Computed values

BEEF-vdW on rev-vdW-DF2 geometries predicts that an ordered monolayer of the amine C12H27N (R-NH2 → RNH2*, R = dodecyl) on clean titanium (0001) surface (packing density 5.39 molecules/nm², 2 per supercell) (remark: not checked against measurements; r2SCAN+rVV10's magnetism here may be an artefact) has a work function of the uncoated surface of 4.53 eV.

r2SCAN+rVV10 predicts that the band of the O-H stretch of OH bonded to Si (one mode per cell) at the reacting site after the step (O)2Hf(NEtMe)2* + H2O → (O)2Hf(NEtMe)(OH)* + HNEtMe (earlier: Hf(NEtMe)4 binds at O-H and loses NEtMe as HNEtMe, then the grafted group loses NEtMe as HNEtMe to another O-H) on amorphous SiO2 with 4.1 OH/nm² (1.5 nm² supercell) (remark: not checked against measurements; one small patch, and a learned potential made the glass; the product may have lower forms) has an infrared intensity (per cell, field normal to the surface) of 27 km/mol.

r2SCAN+rVV10 gives the reaction Si-N + HCl → Si-Cl + H-N of one molecule with one Si-N bond in hydrogenated amorphous SiCN with 21 atomic percent hydrogen (simulated as Si46N32C26H28) (at one 1.79 Å bond picked for a low product, with the attacked Si bonded to 1 H and 3 N, and the leaving N to 3 Si at angles of 89° and 120° to the bond, in the product) (remark: the glass is a bond-switching model) a distance from the attacked Si to the leaving N of 3.65 Å, a distance from the attacked Si to the molecule's Cl of 2.07 Å, a distance from the molecule's Cl to the transferred H of 4.17 Å and a distance from the leaving N to the transferred H of 1.03 Å.

r2SCAN+rVV10 gives F adsorbed on clean GaAs(110), coverage 13.3 nm⁻² (surface unit cell of 1.35 nm²) (remark: a rebuilt layer, which a real surface needn't reach; from a provisional projection) a mean F-Ga ICOHP (added F bonded to 2 Ga, with at least one of those over 0.6 Å above it) of -4.23 eV and a mean F-Ga bond order ICOBI (added F bonded to 2 Ga, with at least one of those over 0.6 Å above it) of 0.37.

HSE06 on r2SCAN geometries predicts that AlSb:Si (F-43m, N_Si = 5.4×10²⁰ cm⁻³, 3.12% of Al sites) (ordered doping with neutral centers, lattice parameters constrained to undoped r2SCAN+rVV10 values, excluding spin-orbit coupling) (remark: not checked against measurements; one dopant per cell can't show mixed charge states) has a number of free carriers per dopant in the host's bands of 0.00.

ωB97M-V//ωB97X-D3(BJ) gives the gas-phase dissociation SeCl(NHtBu)⁺ → Se(NHtBu)⁺ + Cl (remark: not checked against measurements; the ion is at best metastable) a dissociation energy at 0 K of 2.22 eV.

ωB97M-V/SMD//B3LYP-D4 gives the transition state in the aqueous cleavage of the Zn-Te bond of Zn(OH)(H2O)2-TeH (a cluster model of ZnTe) by water (3 further explicit waters, in pure water, hydrolysis; at this point: Zn-Te breaks) (remark: the vibrations don't confirm a saddle) a Zn-Te Wiberg bond order (bond to the leaving group) of 0.05, an intrinsic atomic orbital charge on the central Zn of 1.54 e and an intrinsic atomic orbital charge on the leaving Te of -0.81 e.

ωB97M-V/SMD//B3LYP-D4 gives the aqueous cleavage of the Si-H bond of SiH(NH2)2-H (a cluster model of hydrogen-rich nitride or polysilazane) by HF2⁻ (3 further explicit waters, etchant at 1 mol/L, associative path) (remark: this method missed its lab check) a Gibbs energy of the reactant complex relative to the separated reactants (25 °C) of 27.9 kJ/mol, a Gibbs energy of the first transition state relative to the separated reactants (Si-F forms, 25 °C) of 32.3 kJ/mol, a Gibbs energy of the first intermediate relative to the separated reactants (adduct, 25 °C) of -24.3 kJ/mol, a Gibbs energy of the second transition state relative to the separated reactants (Si-O forms and 2 H transfers, 25 °C) of 39.8 kJ/mol, a Gibbs energy of the second intermediate relative to the separated reactants (adduct, 25 °C) of -45.4 kJ/mol and a Gibbs energy of the third transition state relative to the separated reactants (Si-H breaks, 25 °C) of 42.9 kJ/mol.

r2SCAN predicts that an H atom (of a hydroxyl; nearest O at 0.970 and 2.51 Å; its O has Ga at 1.95 Å (which has 3 O), Zn at 2.05 Å (4 O)) at interstitial H (charge -1; as a hydroxyl; nearest metals Ga at 2.5 Å, Zn at 2.6 Å, Zn at 2.7 Å, Ga at 2.7 Å and Ga at 3.6 Å) in a-Ga-Zn-O (cation ratio Ga:Zn = 1:1) (remark: such values missed their lab check, which had only other elements; a learned potential made the glass; metals trap two of the electrons; includes a lasting rearrangement of the glass) has a quadrupole coupling C_Q of ²H of 0.290 MHz and a field-gradient asymmetry η of 0.04.

HSE06 gives interstitially incorporated O close to where the HfO2/SiO2 stack meets a strained Si0.5Ge0.5(001) layer pseudomorphic to Si (0.8 Å into the amorphous SiO2 from interface 1, the upper (001) face of Si0.5Ge0.5 against SiO2, bonded to 2 Si at charge 0, bonded to 2 Si at charge -2, Fermi level at the VBM of Si0.5Ge0.5, against O2 molecules) (remark: one site in one model; its rebonding leaves an atom further out short of a bond; not converged with the cell's size; not checked against measurements) a formation energy (charge 0) of -2.25 eV and a formation energy (charge -1) of -1.70 eV.

HSE06 gives an oxygen vacancy near the a-SiO2/β-Ga2O3(010) interface (4.3 Å from interface 1 in a-SiO2, coordinated by 2 Si) (remark: one site in one model; a metastable level; a nearby site is lower; a lower state of another sort isn't counted; not converged with the cell's size; this method missed its lab check; includes rebonding) a mass-weighted displacement ΔQ between the charge states (+2/+1) of 19.0 amu^½ Å.

RPBE predicts that a single Si adatom on bare RuO2(110) (remark: the same calculation in r2SCAN+rVV10 missed its lab check on barriers; the slab's magnetism may be an artefact) has a hopping diffusion barrier in the easiest direction of 0.771 eV and a hopping diffusion barrier in the second easiest direction of 1.626 eV.